magnesium-doped tetragonal ZrO2 (P42/nmc), 3.12% of cation sites, with O vacancies on 1.56% (compensating) plus 3.12% (uncompensated) of O sites, zero pressure, one Zr31MgO61 SQS; HSE06 on r²SCAN+rVV10 geometries (remark: not checked against measurements); calculated band gap (counting any defect levels): 1.7 eV
ZrO2:Al (Pca2₁, 12.5% cation-site substitution, 3.12% of O sites vacant for charge balance), (001) epitaxial film, -2% biaxial strain, alloy modeled by one Zr28Al4O62 SQS; HSE06 on r²SCAN+rVV10 geometries (remark: not checked against measurements; the polar phase is strongly distorted); calculated band gap (counting any defect levels): 5.2 eV
hexagonal wurtzite AlN with a cation-site Zn fraction of 4.17% and an anion-site O fraction of 4.17%, zero stress, single Al46Zn2N46O2 SQS, lowest-energy unconstrained switching path found, 48 f.u. reversed; HSE06 on r²SCAN+rVV10 geometries; calculated band gap (at the transition state): 4.8 eV
Sr/Sn co-substituted GaN in the layered hexagonal phase, kept flat, with cation-site fractions of 4.17% and 4.17%, respectively, zero pressure, one Ga44Sr2Sn2N48 SQS; HSE06 on r²SCAN+rVV10 geometries (remark: this method missed its lab check); calculated band gap (counting any defect levels): 2.4 eV
Zn/Zr co-substituted AlN in the layered hexagonal phase, kept flat, with cation-site fractions of 16.7% and 16.7%, respectively, on a wurtzite-phase (0001) template at +1% epitaxial strain, single quasirandom Al32Zn8Zr8N48 supercell; r²SCAN+rVV10 (remark: the same calculation in HSE06 missed its lab check); calculated band gap (counting any defect levels): 1.0 eV